With r2SCAN, we obtain for aluminum nitride [P4₂/mnm] (6 GPa) a lattice constant a of 5.223 Å, a lattice constant c of 3.079 Å, a density of 3.241 g/cm³, a mean distance to the nearest neighbour of 1.845 Å, a shortest distance from Al to its first shell of neighbours of 1.845 Å and a longest distance from Al to its first shell of neighbours of 1.893 Å. When AlN (P63mc) at ambient pressure is measured, the density is 3.23 g/cm³ (298 K).

Calculations on Sc₆Al₂CN [Fm3̄m] with PBEsol yield a volume of 17.2 Å³ per atom.

With BEEF-vdW, we obtain for SrMn₂F₆ [P3̄1m] a net moment of 1.11 μB per atom.

With rVV10, we obtain for Zr₃S₂Se₄ [P3̄m1] (+1% (0001) biaxial strain) a volume of 25.5 Å³ per atom.

Calculations on MgTiAuZn [F4̄3m] (in the MgZrAuZn lattice) with r2SCAN (remark: without LO-TO splitting) yield a top optical phonon of 229 cm⁻¹.

With TASK, we obtain for SrB₂HfO₆ [R3̄c] a calculated band gap of 6.89 eV.

Calculations on AgZn₃InS₅ [P1] with optB88-vdW yield a calculated band gap of 1.20 eV.

With r2SCAN, we obtain for lanthanum hafnium oxide [C2/m] a mean distance from the Hf site to its 4 nearest neighbours of 1.982 Å.

Calculations on In₅P₂As₂Sb [R3m] with HISS yield a mean electron mass of 0.05 electron masses.

With PBEsol, we obtain for ScW₂Si₂ [P4/mbm] (remark: without LO-TO splitting) a top optical phonon of 453 cm⁻¹.

With PBEsol, we obtain for Zr₃Nb₅Pd₂ [Amm2] a bulk modulus of 152 GPa.

With r2SCAN, we obtain for InSi2 [R-3m] (on the lattice of InGa2) a resistivity times mean free path, ρλ (in the basal plane) of 12.61 10⁻¹⁶ Ω m² and a resistivity times mean free path, ρλ (along c) of 10.47 10⁻¹⁶ Ω m².

With vdW-DF3-opt1, we obtain for H₅NI₂ [Imm2] a bulk modulus of 13 GPa.

Calculations on AgCu₂PS₄ [Pmn2₁] with r2SCAN yield a longest distance from Cu to its first shell of neighbours of 2.313 Å.

Calculations on LaFe₂C₂ [I4/mmm] (+4.5% (001) biaxial strain) with r2SCAN yield a volume of 12.9 Å³ per atom.

With PBEsol, we obtain for LuMo₅ [P4/mmm] (uniaxially strained by +1% along [100]) a density of states within about 0.2 eV of the Fermi level of 0.745 states/eV per atom, an energy relative to the unstrained cell of 1.517 meV/atom and a uniaxial stress, positive in tension of 2.887 GPa.

With PET-OMAD-S (machine-learned potential), we obtain for InGaBAlP₄ [Pm] an energy of formation of -0.19 eV per atom.

With LDA, we obtain for Na2CN2 [C2/m] (remark: doubtful: it includes the strain energy of another functional's geometry) an energy of formation of -0.61 eV per atom.

With r2SCAN, we obtain for BeTe [P42/mnm] an energy of formation of -0.40 eV per atom.

Calculations on Hf₂TiRh₉ [P3̄m1] with r2SCAN+SOC yield a volume of 14.7 Å³ per atom.

With r2SCAN, we obtain for Sc₃CoPd₂ [P4/mmm] a volume of 17.2 Å³ per atom.

With PBEsol, we obtain for LaInTe2 [R3m] (+2% uniaxial strain along [11-20]) a lowest optical phonon at the zone centre (negative if imaginary) of 51.09 cm⁻¹.

Calculations on zirconium ditelluride [R3̄m] (+1% (0001) biaxial strain) with LDA yield a lowest optical phonon at the zone centre (negative if imaginary) of 99.00 cm⁻¹.

Calculations on Ti₃S₄Te₂ [P3̄m1] with rVV10 yield a density of 4.352 g/cm³, a mean distance to the nearest neighbour of 2.523 Å, a lattice constant a of 3.554 Å, a lattice constant c of 18.39 Å and a mean distance from the Ti site to its first shell of neighbours of 2.442 Å.